Calculated properties

Crystal; Case; Theory; Remark; Result
N dangling bond (backed by two Si and one Al) near the interface of Si3N4 on the polar faces of Al0.25Ga0.75N; 1.1 Å into the amorphous Si3N4 from interface 1, the metal face, (0001), of Al0.25Ga0.75N against Si3N4, Fermi level at the VBM of Al0.25Ga0.75N, against H2 molecules; HSE06; "one site in one model; the carrier is trapped on other atoms nearby; not checked against measurements"; E_form(q = 0) with respect to the H-passivated site 2.11 eV
O_3≡Si• defect near the SiO2/Si(111) interface (model 2); depth 1.2 Å in a-SiO2 from interface 1, Fermi level at the Si valence-band maximum, referenced to H2 molecules; r2SCAN; "one site in one model; not checked against measurements"; "E_form(q = +1) with respect to the H-passivated site 1.94 eV; E_form(q = 0) with respect to the H-passivated site 1.90 eV"
near-interface As dangling bond back-bonded to three Ga atoms in HfO2/GaAs(110); 1.1 Å into the GaAs from interface 2, the lower (110) face of GaAs against HfO2, Fermi level at the VBM of GaAs, against H2 molecules; r2SCAN; "one site in one model; not checked against measurements"; "E_form(q = +1) with respect to the H-passivated site 1.53 eV; E_form(q = 0) with respect to the H-passivated site 0.66 eV; E_form(q = -1) with respect to the H-passivated site 0.59 eV"
germanium dangling bond back-bonded to three germanium atoms near the interface of GeO2 with Ge(001); Ge side, 1.5 Å from interface 2, Fermi level at the top of the Ge valence band, w.r.t. H2 molecules; HISS; "one site in one model; not checked against measurements"; "E_form(q = +1) with respect to the H-passivated site 1.35 eV; E_form(q = 0) with respect to the H-passivated site 0.92 eV; E_form(q = -1) with respect to the H-passivated site 1.20 eV"